InGaZnO₄ in the amorphous state, Zn atom (bonded to 5 O; to 4 O without the defect; 3.89 Å from the defect) at an O vacancy (charge +2; the missing O was bonded to 2 Ga and 1 Zn; nearest metals Zn at 1.9 Å, Ga at 2.1 Å, Ga at 2.7 Å, In at 3.6 Å and Ga at 3.8 Å) / DFT (r2SCAN) (remark: such values missed their lab check; a learned potential made the glass; includes a lasting rearrangement of the glass; the sign means little, as η is near 1) / ⁶⁷Zn C_Q: 12.8 MHz / ηQ: 0.96